Calculations on Si substituting for P (site 1 of 8) in Ga5Al3P8 (Pm) (1 in 16) with r²SCAN (remark: doubtful: the moment doesn't fit the electron count, so bands are partly filled on this k-mesh) yield a net μ_spin per cell of 0.527 Bohr magnetons and a largest on-site spin moment of 0.113 Bohr magnetons. Calculations on TiTaIr2 (P4/mmm, #123) with GGA-PBEsol (remark: without LO-TO splitting) yield a maximum zone-center phonon frequency (no LO-TO splitting) of 290 cm-1. Calculations on Mo3VTe8 (P-6m2, #187) with DFT-LDA (remark: doubtful: the moment doesn't fit the electron count, so bands are partly filled on this k-mesh) yield a largest on-site spin moment of 1.177 Bohr magnetons. With r²SCAN, we obtain for Sc4Mn4PbSi3 (I4mm, #107) a mass per unit volume of 5.208 g/cm³, an average nearest-neighbor distance ⟨dNN⟩ of 2.703 Å, a lattice parameter a of 5.600 Å, a unit cell dimension c of 14.05 Å, a Pb–neighbour distance averaged over the 9 closest atoms of 2.831 Å and a Si–neighbour distance averaged over the 9 closest atoms of 2.755 Å. With OFR2, we obtain for ordered Ta0.625Nb0.375N (Amm2, #38) a DOS within ~0.4 eV of EF of 0.180 states/eV per atom. With optPBE-vdW, we obtain for the Fe7Co2 (10-10) surface (P-3m1, #164) (13.7 Å thick layer) (remark: doubtful: it includes the strain energy of another functional's geometry) a surface energy of 2.65 J m⁻². Calculations on the Zr3GaN (1 1 0) surface (Cmcm, #63) (6.4 Å thick layer) with HSE yield a theoretical band gap of 0.00 eV. Calculations on NaIn2I3 (Immm, #71) with r²SCAN yield an effective mass of electrons of 0.40 m_0.